Zr9Hf3O4 (R32), P-for-O substitution (next to 3 Hf and 3 Zr), site fraction 1/8
functional: GGA-PBEsol
DOS within ~0.4 eV of E_F: 0.618 states/eV per atom

Zn2HgTe3(11-20) surface (P3m1), 8.8 Å thin film
functional: DFT-LDA
remark: doubtful: it includes the strain energy of another functional's geometry
specific surface energy: 0.36 J m-2

AlMg4Ca5(101) surface (P4/mmm), 7.6 Å thin film
functional: GGA-PBEsol
remark: doubtful
DOS within ~0.2 eV of E_F: 0.955 states/eV per atom

Pd2Sc2Ca(100) surface (P4/mbm), 11.7 Å thin film
functional: HISS
remark: doubtful: it includes the strain energy of another functional's geometry
specific surface energy: 1.12 J m-2